Q: What does rSCAN give for an isolated sheet of beryllium chloride (P-3m1, No. 164) (thickness of 2 layers)?
A: The IP is 8.03 eV.

Task: estimate the HSE06@PBE result for InGa2N3(100) surface (Cmc21, No. 36) (film thickness 5.0 Å).
Answer: calculated minimum direct band gap 2.098 eV

Task: estimate the r²SCAN result for Ga substituting for Ge (site 3 of 4) in Ge4Si3C (P3m1) (1 in 16).
Answer: DOS near EF (about ±0.4 eV) 0.103 states/eV per atom

Task: estimate the LDA result for a sheet of Ga4Se3S (Cm) (1 layer) (remark: doubtful).
Answer: electron affinity (EA) 3.96 eV

Q: What does HSE06@PBE give for B2NP (P3m1, No. 156)?
A: The calculated Eg is 1.25 eV.

Task: estimate the r²SCAN result for Ni2Au3Al3(110) surface (P4mm, No. 99) (film thickness 4.6 Å).
Answer: work function 4.68 eV

Q: What does GGA-PBE give for the (010) surface of Ge2N2O (Cmc21) (11.7 Å film)?
A: The electron affinity (EA) is 4.90 eV.

Q: What does GGA-PBEsol give for W incorporated on the Nb sublattice (W_Nb) in Zr2NbC2N (P-3m1, No. 164) (site fraction 1/4)?
A: The substitution energy E_sub is 1.27 eV.

Task: estimate the PET-OMAD-S (machine-learned potential) result for Ti2W3 (C2/m).
Answer: E_f -0.05 eV/atom

Task: estimate the GGA-PBEsol result for BaSrNb2O6 (P4/mmm) (remark: doubtful).
Answer: DOS near EF (about ±0.4 eV) 0.243 states/eV per atom

Q: What does GGA-PBEsol give for Sb substituting for Si in SiSn (R-3m) (1 in 14)?
A: The substitution energy E_sub is 0.06 eV.

Q: What does GGA-PBEsol give for β-gallium oxide(001) surface (C2/m, No. 12) (film thickness 11.3 Å)?
A: The electron affinity (EA) is 5.68 eV.
In the lab, Ga2O3 (C2/m) shows an electron affinity of 4 eV (approximate).

Q: What does GGA-PBE give for CaLa3Sn2 (P-3m1)?
A: The calculated density is 5.979 g/cm³, the mean NN distance is 3.338 angstrom, the a-axis lattice constant is 5.626 angstrom, the c lattice constant is 7.034 angstrom, the mean La–neighbor distance (11 nearest neighbors) is 3.576 angstrom and the mean Ca–neighbor distance (11 nearest neighbors) is 3.665 angstrom.

Q: What does HSE06@PBE give for hafnium oxide(100) surface (Pca21, No. 29) (film thickness 5.2 Å) (remark: doubtful: a label or description may not fit the structure that was computed)?
A: The calculated Eg is 5.92 eV.
In the lab, HfO2 (phase not stated) shows a band gap of 6.0 eV (gate oxide).

Task: estimate the r²SCAN+D3(BJ) result for PdTaNbS6 (Cm).
Answer: DOS near EF (about ±0.4 eV) 0.109 states/eV per atom

Task: estimate the revTPSS result for TaNbAl6 (P4/mmm, No. 123).
Answer: DOS near EF (about ±0.4 eV) 0.161 states/eV per atom